| compound | space group | case | functional | remark | result |
|---|---|---|---|---|---|
| wurtzite BeO | P63mc | Ca migration by the vacancy mechanism, path: the lowest for long-range travel within one plane, on Be's site, paired with a vacancy of Be, charge -2 | HSE | a rival form or path lies close; not checked against measurements | migration volume (positive if pressure raises the barrier) 1.9 Å³; slope of the migration barrier with tensile biaxial strain in the (001) plane 10 meV/%; slope of the migration barrier with tensile strain under uniaxial stress along [100] (minimum over orientations) -36 meV/%; slope of the migration barrier with tensile strain under uniaxial stress along [100] (maximum over orientations) 84 meV/% |
| Rh(C5H5) fragments adsorbed on Rh(100) | - | 1.16 nm² cell | r²SCAN+rVV10//rev-vdW-DF2 | not checked against measurements; at best metastable in rev-vdW-DF2 | mean formation energy per adsorbate (5.2 per nm², against Rh(s), CH4(g) and H2(g)) 5.73 eV |
| wurtzite gallium mononitride | P63mc | pair made of Li at the Ga position and Si at the Ga position, charge 0, Cs symmetry, local vibrational mode: the 6th highest of 11, in a phonon gap | r²SCAN | its lab check passed, but had no case like this | isotope shift of the harmonic wavenumber (³⁰Si in place of ²⁸Si at the defect's Si) -2.2 cm-1; isotope shift of the harmonic wavenumber (⁶Li in place of ⁷Li at the defect's Li) 9.3 cm-1 |
| monoclinic zirconium(IV) oxide | - | pair made of Al at the Zr position and C at the O position, charge +2, at a 3-fold site of O, C1 symmetry, local vibrational mode: the 2nd highest of 2, mainly a stretch of O-C | r²SCAN | its lab check passed, but had no case like this | isotope shift of the harmonic wavenumber (¹³C in place of ¹²C at the defect's C) -25.0 cm-1; isotope shift of the harmonic wavenumber (¹⁸O in place of ¹⁶O at an O 1.39 Å from the defect's C) -14.7 cm-1 |